At the r²SCAN level, CoMnFe2O6 (R3) shows a calculated VBM–CBM gap of 0.00 eV.
At the r²SCAN+U level, Co2Ge3O8 (R-3m, rhombohedral) shows a density ρ of 5.53 g/cm³ and an E_compound − E_competing phases of 96 meV per atom. When Co2Ge3O8 (ordered spinel, P4332) is measured, the density is 5.51 g/cm³ (X-ray density).
According to GGA-PBE, CrBaSeS (P2_1/m, monoclinic) has a formation enthalpy of -1.26 eV/atom.
According to r²SCAN+U, GaFeBeO4 (P2_1/m, monoclinic) has a largest local moment of 3.74 Bohr magnetons, a volume magnetization μ0M of 0.00 T and an energy of the lowest non-ferromagnetic order relative to the ferromagnetic state of -151 meV per magnetic atom.
According to vdW-DF-cx, NbPb2LiO5 (P4mm, tetragonal) has an atomic volume of 14.8 Å³ per atom.
According to r²SCAN, Ni8H (P-3m1, trigonal) has a formation enthalpy of 0.04 eV/atom.
At the LDA level, BiYSe3 (Pnma, orthorhombic) shows a density ρ of 7.16 g/cm³.
At the GGA-PBE level, MnGeTe3 (R-3, rhombohedral) shows an atomic volume of 29.2 Å³ per atom.
At the GGA-PBE level, CuMgGe (P4/nmm, tetragonal) shows a compression modulus of 74 GPa.
At the a study of an altermagnet's splitting in HSE06 (with r²SCAN+U's k-mesh correction) level, MnSeO3 (Pnma) (remark: from a coarse k-mesh) shows a mean AM spin splitting at the HSE06 level of 0.014 eV.
According to r²SCAN, VSeBr (Pmmn) has a formation enthalpy of -1.03 eV/atom.
According to r²SCAN+rVV10, RbAsF6 (R-3m) has a magnetic moment per atom of 0.00 μB/atom.
At the r²SCAN+U+rVV10 level, WMnCsBr6 (Pmma, orthorhombic) shows a magnetic moment per atom of 0.00 μB/atom.
According to HSE06+D3, paraelectric Sn2P2Se6 (P21/c) has a magnetic moment per atom of 0.00 μB/atom.
At the DD-r²SCANH with spin-orbit coupling level, β-HgCu2I4 (I-42m, tetragonal) shows a difference between the lowest direct and fundamental band gaps (E_dir − Eg) in DD-r2SCANH of 0.00 eV.
At the r²SCAN level, Fe7LiN2 (I4/mmm, tetragonal) shows a largest local moment of 3.12 Bohr magnetons, a volume magnetization μ0M of 2.05 T, a Fermi-level spin polarization magnitude of 56 % and an energy of the lowest non-ferromagnetic order relative to the ferromagnetic state of 80.4 meV per magnetic atom.
According to r²SCAN+rVV10, Cs3Ag3Sb2 (R-3m) has an energy released on O2 uptake of 5.98 eV per molecule and an O2 uptake by weight in the first reaction step of 2.5 %.
According to GGA-PBE, MoAlYO6 (P2_1, monoclinic) has an atomic volume of 15.8 Å³ per atom.
According to r²SCAN, δ′-Ti2N (I4_1/amd, tetragonal) has a shear modulus μ of 114.7 GPa and a Young's modulus of 287 GPa.
According to GGA-PBE, SrIr2B2 (Fddd) has a magnetic moment per atom of 0.00 μB/atom.
According to HSE, PbBF10P (P1, triclinic) has a calculated VBM–CBM gap of 8.06 eV.
At the HSE06, on r²SCAN's cells level, HfCuTlSe3 (Cmcm, orthorhombic) shows a pressure coefficient of the HSE06 band gap of -6.0 meV per GPa.
At the HSEsol level, Pt2CsS3 (R-3m, rhombohedral) shows a formation enthalpy of -0.87 eV/atom.
At the r²SCANh level, WAlO4 (C2/m, monoclinic) shows a calculated direct band gap of 1.64 eV and a density ρ of 6.60 g/cm³. In experiments on it, the density is 7.69 g/cm³ (single crystal).